First-principles data

single Sc atom on a suspended 1T-PtSe2 monolayer containing a single Pt vacancy, where it lands from below; r2SCAN+rVV10 (remark: this method missed its lab check; the atom pulls one of the sheet's from its place); atom height above the monolayer mid-plane: -1.41 Å
cubic InP in F-43m, No. 216, Cu_i, charge +1, no free-carrier scattering, 1e20 defects/cm³, 300 K, relaxation-time approximation; HSE06 (partly with r2SCAN force constants) + T-matrix and Boltzmann transport (remark: the same calculation in r2SCAN missed its lab check on dopants that give free carriers; the defect's scattering is probably a little low; rough, as it relaxed to another structure than r2SCAN's; that move may be an artifact of one k-point); frequency below which phonons contribute 50% of κ_L: 1.2 THz; mean free path below which phonons carry 50% of the heat: 260 nm
La- and W-codoped o-ZrO2 (Pca2₁), La at 6.25% and W at 3.12% of the cation sublattice, stress-free, one quasi-random Zr29La2WO64 cell, uniform polarization reversal through the tetragonal structure; HSE06 on r2SCAN+rVV10 geometries; theoretical energy gap (at the transition state): 4.4 eV
reaction SnCl2 + HN(CH3)2 → Sn(N(CH3)2)Cl + HCl in the gas phase; collision-limit rate theory on ωB97M-V//ωB97X-D3(BJ) (remark: this method missed its lab check on rates; no saddle was found, and the real rate may be far lower); log10 of an upper bound on the high-pressure-limit rate coefficient in cm³ molecule⁻¹ s⁻¹ at 100 °C: -20.9; log10 of an upper bound on the high-pressure-limit rate coefficient in cm³ molecule⁻¹ s⁻¹ at 200 °C: -18.7; log10 of an upper bound on the high-pressure-limit rate coefficient in cm³ molecule⁻¹ s⁻¹ at 300 °C: -17.2; log10 of an upper bound on the high-pressure-limit rate coefficient in cm³ molecule⁻¹ s⁻¹ at 400 °C: -16.2
hydroxylated α-cristobalite SiO2(101) with 4.9 single silanols per nm², reaction O-V(NMe2)3* + H2O → O-V(NMe2)2(OH)* + HNMe2 (co-reactant's ligand exchange; following O-H* + V(NMe2)4 → O-V(NMe2)3* + HNMe2; the grafted V is bonded to one O of the surface), 1.63 nm² cell; r2SCAN+rVV10 (remark: not checked against measurements; the reference surface isn't in its lowest form; the reference surface relaxed to a lower form); binding energy before reaction (negative if bound): -0.62 eV; reaction energy with both reactants and products at infinite separation: -0.19 eV; energy change from the separated reactants to the separated products, at the energetically preferred site found: -0.40 eV; energy of reaction from isolated reactants to adsorbed products, before any product desorbs: -0.91 eV; product desorption energy: 0.73 eV
elementary step cyclo[CH(O)CHCHCHCHCH]* → cyclo[CCHCHCH(O)CHCH]* + H* on the Ir(100) surface; optB88-vdW//rev-vdW-DF2 (remark: the same calculation in rev-vdW-DF2 missed its lab check); activation barrier relative to the adsorbed reactant: 0.69 eV
reaction TiCpCl3* → TiCpCl2* + Cl* on Si-terminated C49-TiSi2(021) (axes a < c < b); rev-vdW-DF2 (remark: this method missed its lab check; an adsorbed state has a lower form, perhaps behind a barrier; DFT didn't follow the whole path); activation barrier relative to the adsorbed reactant: 0.15 eV
CH3* → CH2* + H* reaction on CH3-precovered (6.8 CH3/nm²) CoSi(100) with Co/Si termination, 1.17 nm² cell; harmonic transition-state theory on RPBE//rev-vdW-DF2 (remark: the layer rearranges into a higher form than its reference, and a lower one may exist); log10(k_f/s⁻¹) at 200 °C: 8.1; log10(k_f/s⁻¹) at 300 °C: 8.9; log10(k_f/s⁻¹) at 400 °C: 9.5; log10 of the reverse rate constant in s⁻¹ at 300 °C, per site at unit coverages: 11.5
gaseous SiCl3(OCH2CF3), name: trichloro(2,2,2-trifluoroethoxy)silane; binary-encounter-Bethe (BEB) theory on G0W0 levels//ωB97X-D3(BJ) (remark: not checked against measurements); electron energy at the ionization cross section maximum: 86 eV
amorphous In-Ga-Zn oxide (In:Ga:Zn = 5:1:6), H atom (neighbours In at 1.88 Å (which has 4 O), In at 2.01 Å (5 O), In at 2.15 Å (5 O); nearest O at 2.45 and 2.54 Å) at an O vacancy with one H 3.5 Å away (charge 0; as H on metal; the missing O was bonded to 3 In; the metals nearest to the vacant site are In at 2.0 Å, In at 2.3 Å, In at 2.5 Å, In at 2.8 Å and Zn at 3.4 Å); LAK on r2SCAN geometries (remark: not checked against measurements; a learned potential made the glass; it may ionize in a larger cell; this form is never the stable one in HSE06); isotropic hyperfine coupling a_iso(¹H): 17.8 MHz; smallest-magnitude principal value of the ¹H hyperfine tensor: 16.6 MHz; ¹H hyperfine coupling tensor principal component (intermediate in magnitude): 16.9 MHz; principal ¹H hyperfine coupling constant of greatest magnitude: 19.7 MHz
monoclinic Ga2O3, nearest-neighbor V_O–Ca_Ga pair, charge +3, spin 1, on the Ga site with 4 O at a mean 1.84 Å and the O site with 3 Ga at a mean 1.91 Å, about C1 symmetry, nucleus: Ca with 5 O at 2.09 to 2.50 Å, part of the defect, 2.37 Å from the atom with the most spin; HSE06 (remark: the isotropic part lacks core polarization); a_iso for calcium-43: 2.84 MHz; anisotropic ⁴³Ca hyperfine constant b (A∥ = a + 2b): 0.06 MHz
H elimination from adsorbed CH4 to adsorbed CH3 on Si-terminated CoSi2(111) already carrying 5.4 CH3/nm², 1.12 nm² cell; rev-vdW-DF2 (remark: not checked against measurements; the surface itself rearranges; the layer rearranges into a lower form than its reference); Δ_rE for separately adsorbed species: -0.52 eV
bixbyite In2O3 in Ia-3, Se on O's site, net spin 1 μB at charge +5 and 0 μB at charge +4; HSE06 (remark: it has rearranged away from the named sites; one charge is never the lowest (negative U); an unsure charge correction; from an extrapolated curve; such barriers missed their lab check, and real ones can be far lower); electron capture barrier E_b (classical, CCD, initial charge state q = +5): 0.66 eV
Co(0001) surface carrying 1.6 adsorbed hydrogen atoms per nm², with no termination before adsorption, reaction 1/2 H2(g) → H(surface), 0.63 nm² cell; RPBE//r2SCAN+rVV10 (remark: r2SCAN+rVV10 missed its lab check; its electronic state is in doubt); mean reaction energy between zero coverage and this coverage: -0.39 eV
a (110) superlattice of perovskite CaTiO3 and CaHfO3, 1 and 1 cation planes in turn, stress-free, space group P21/c, pseudocubic axes a ≤ b, single domain at 0 K and fixed strain; r2SCAN+rVV10 with PBEsol's Born charges and ε∞ (remark: this method missed its lab check; r2SCAN+rVV10 overestimates undoped CaTiO3's permittivity); out-of-plane dielectric constant between fields of ±1 MV/cm: 33.2; ΔP_⊥ at an out-of-plane field of 1 MV/cm: 2.85 μC cm⁻²; dielectric energy density under a field of 1 MV/cm applied normal to the layers: 1.42 J/cm³
SiF3-Si(SiH3)(GeH3)2 as a SiGe cluster model, Si-Si bond oxidized by HO2⁻(aq), 3 further explicit waters, etchant at 1 mol/L, an alternative to the lowest path found, multistep oxidation; ωB97M-V/C-PCM//B3LYP-D4 (remark: this method missed its lab check; rough, as a constrained structure stands in for a saddle); Gibbs free energy barrier at 25 °C (largest rise from the reactants or any preceding minimum): 56.4 kJ mol⁻¹